Calculations on a Zn atom (neighbours O at 1.93, 2.10 and 2.11 Å; H at 1.58 Å; nearest metal Ga at 2.84 Å; 1.58 Å from the defect) at an O vacancy holding one H (charge 0; as H on metal; the missing O was bonded to 1 Ga and 2 Zn; nearest metals Zn at 1.5 Å, Zn at 2.1 Å, Ga at 2.7 Å, Ga at 3.0 Å and Ga at 3.4 Å) in gallium zinc oxide (amorphous, 1 Ga per 1 Zn) with LAK on r2SCAN geometries (remark: a learned potential made the glass; this form is never the stable one in HSE06) yield an integrated s spin density within the atom's PAW sphere of 0.002 electrons, a np↑ − np↓ within the atomic PAW sphere of 0.001 electrons and a d-orbital spin population in the atom's PAW sphere of 0.000 electrons.